HSE06 ΔSCF on r2SCAN+rVV10 geometries gives a C atom (in C3H8O3V; bonded to H, O and 2 C) of the adsorbed product of the step O-VO(OiPr)2* + H2O → O-VO(OH)(OiPr)* + iPrOH (earlier: VO(OiPr)3 binds at O-H and loses OiPr as iPrOH) on α-cristobalite SiO2(101) with 4.9 single silanols per nm² (coverage 0.61 per nm²) (remark: its lab check passed, but had no case like this; the product may have lower forms) a C 1s binding energy (referenced to the vacuum level of the adsorbate-free surface, calibrated to one measured line) of 292.25 eV.